Computed values

PbF2 [Immm], O substituting for F, under +1.6% of biaxial strain in the (110) plane, 25% O by LAK -> theoretical maximum bandgap in the neighbourhood of the Fermi energy 1.435 eV, theoretical E_LUMO − E_HOMO 0.000 eV [expt.: undoped PbF2 (CaF2 type, Fm-3m): band gap 5.0 eV (approximate)]